Computed values

compound, symmetry, method, result
SrCu₂S₂, I4/mmm, DFT (PBEsol), c13 53.22 GPa; c33 135.9 GPa; c44 19.61 GPa; Poisson's ratio from the Hill-averaged bulk and shear moduli 0.330; longitudinal acoustic velocity (polycrystalline average) 4.753 km s⁻¹; polycrystalline transverse sound velocity 2.393 km s⁻¹
ordered LiSrP₀.₅As₀.₅, P6̄m2, DFT-LDA, c13 27.41 GPa; c33 73.30 GPa; c44 41.73 GPa; Poisson's ratio from the Hill-averaged bulk and shear moduli 0.183; longitudinal acoustic velocity (polycrystalline average) 5.210 km s⁻¹; polycrystalline transverse sound velocity 3.245 km s⁻¹
Ga3Al4Sb7, I-4m2, DFT (PBEsol), c13 38.97 GPa; c33 80.60 GPa; c44 37.82 GPa; Poisson's ratio from the Hill-averaged bulk and shear moduli 0.262; Vickers hardness HV from an empirical formula 4.528 GPa; longitudinal acoustic velocity (polycrystalline average) 4.400 km s⁻¹
Ca2SrTi2O7, I4/mmm, DFT (PBEsol), c13 98.73 GPa; c33 293.9 GPa; c44 89.65 GPa; Poisson's ratio from the Hill-averaged bulk and shear moduli 0.254; longitudinal acoustic velocity (polycrystalline average) 8.206 km s⁻¹; polycrystalline transverse sound velocity 4.715 km s⁻¹